r²SCAN gives solute Sn at the Σ11 (113) [1-10] symmetric tilt boundary of a bcc Mo bicrystal (substituting for Mo, 3.04 solute atoms per nm²) a shortest Sn–Mo interatomic distance of 2.80 angstrom, a Sn solute Bader net charge of -0.10 e and an increase in normal expansion over the pure, solute-free grain boundary of 0.11 angstrom.